DFT-HSE06 gives GaGeO₃ (P3̄1m) (temperature: 300) a lattice contribution to the thermal conductivity at 300 K, maximum over all directions (Boltzmann transport, HSE06) of 28.71 W/mK, a mean phonon thermal conductivity κ_ph at 300 K for isotopically pure material (Boltzmann transport, HSE06) of 26.39 W/mK, a HSE06-BTE ratio of four-phonon to total scattering for heat-conducting modes at T = 300 K of 3.1 %, a κ-weighted median phonon MFP (HSE06, BTE, 300 K) of 187.8 nm, a lattice thermal conductivity κ_a at 300 K (Boltzmann transport, HSE06 hybrid functional) of 28.71 W/mK and a lattice thermal conductivity along the b axis at 300 K from the Boltzmann transport equation with HSE06 of 28.71 W/mK.

DFT-r2SCAN predicts that the (1 1 0) face of Rh₄SnSb₁₂ (Im3̄) has a specific surface energy of 0.75 J/m^2.

Boltzmann equation in r²SCAN, with U's mass set to 53.9 gives Sc₂UO₆ (P3̄1m) (temperature: 300, mass of: U, mass: 53.9) an orientation-averaged phonon thermal conductivity at 300 K from the Boltzmann transport equation using r²SCAN and a modified mass for one element of 12.48 W/mK, a largest eigenvalue of κ_lat (r2SCAN, phonon BTE, T = 300 K, one element's mass altered) of 12.92 W/mK, a r2SCAN BTE phonon thermal conductivity κ_ph in the direction of poorest heat conduction at 300 K, with one element assigned a different mass of 12.27 W/mK, a ratio of maximum to minimum directional lattice thermal conductivity at 300 K from the Boltzmann transport equation with r2SCAN and an altered atomic mass for one element of 1.05, an isotopically pure average lattice thermal conductivity at 300 K (r2SCAN, BTE, one element's mass changed) of 12.50 W/mK and a mean fractional linewidth ⟨Γ/ω⟩ at T = 300 K from the phonon BTE (r2SCAN, one element assigned a different mass) of 1.56 %.

DFT-r2SCAN predicts that the (1 3 1) face of Mg₃TeSe₂ (C2/c) has a specific surface energy of 0.31 J/m^2.

DFT-r2SCAN predicts that Rh₄ZnSi₂ (C2/m) has a magnetic moment of 0.00 μB/atom.

DFT-r2SCAN gives Hf₃Zr₉O₄ (R32) a volume per atom of 17.8 Å^3/atom.

DFT-HSE06 predicts that iron(II) oxide (FeO) (C2/c) (temperature: 300, grain: 1) has a HSE06-BTE ratio of four-phonon to total scattering for heat-conducting modes at T = 300 K of 8.1 % and a κ-weighted median phonon MFP (HSE06, BTE, 300 K) of 15.7 nm.

PBEsol, with the gap widened to HSE06's predicts that CsSmO₂ (P6₃/mmc) (remark: 4f levels left out) has an ε_∞ (scissor-corrected to the HSE06 gap) of 3.8 and a total (electronic + ionic) dielectric constant with the gap shifted to that of HSE06 of 25.3.

r²SCAN+rVV10 gives CdZn₄Se₅ (I4̄) (temperature: 300) a LTC in the direction of easiest heat flow at 300 K from the phonon Boltzmann equation at the r2SCAN level of 8.51 W/mK, a direction-averaged phonon thermal conductivity of the isotopically pure crystal at 300 K from the Boltzmann transport equation with r2SCAN of 8.52 W/mK, a four-phonon contribution to the total scattering rate of heat-carrying phonons at 300 K (BTE, r2SCAN) of 14.7 %, a thermal-conductivity-weighted median phonon mean free path at 300 K from r2SCAN BTE calculations of 207.0 nm, a lattice thermal conductivity along the a axis at 300 K from the Boltzmann transport equation with r2SCAN of 8.51 W/mK and a κ_L along b at 300 K (r2SCAN, phonon BTE) of 8.51 W/mK.

DFT-r2SCAN gives the (101̄0) face of Hf₆C (P3̄1m) a specific surface energy of 1.82 J/m^2.

DFT-r2SCAN predicts that Sr2CoScAsO3 (P4/nmm) has a volume per atom of 15.8 Å^3/atom.

r²SCAN+rVV10 gives TbSBr (P21/c) a LTC in the direction of easiest heat flow at 300 K from the phonon Boltzmann equation at the r2SCAN level of 2.73 W/mK.